{"formula": "monoclinic Ag₂Au₆Mn", "sg": "C2/m", "xc": "DFT-r2SCAN", "total magnetic moment per atom [μ_B/atom]": 0.51}
{"formula": "trigonal IrLaSbO₆", "sg": "P312", "case": "(112̄0) facet, 7.9-Å-thick slab", "xc": "DFT-HSE06", "total magnetic moment per atom [μ_B/atom]": 0.11}
{"formula": "Ni8Sb", "sg": "I4/mmm", "case": "(001) surface, 5.4 Å film", "xc": "DFT-r2SCAN", "total magnetic moment per atom [μ_B/atom]": 0.51}
{"formula": "monoclinic Pt₄Pd₄Fe", "sg": "C2/m", "xc": "DFT-r2SCAN", "total magnetic moment per atom [μ_B/atom]": 0.64}
{"formula": "tetragonal NiPtCo₃Fe₅", "sg": "P4mm", "xc": "DFT-HSE06", "total magnetic moment per atom [μ_B/atom]": 2.29}
{"formula": "orthorhombic FeTlBr₄", "sg": "Pnna", "case": "(001) facet, 10.1-Å-thick slab", "xc": "DFT-HSE06", "remark": "not the ground state", "total magnetic moment per atom [μ_B/atom]": 0.83}
{"formula": "NiLi₂O₂", "case": "(0001)-oriented slab, about 10 Å thick, with copper in place of the outermost lithium", "xc": "DFT-r2SCAN", "total magnetic moment per atom [μ_B/atom]": 0.39}
{"formula": "hexagonal PdCo", "sg": "P6̄m2", "case": "(112̄0) facet, 6.6-Å-thick slab", "xc": "HSE12s", "total magnetic moment per atom [μ_B/atom]": 1.28}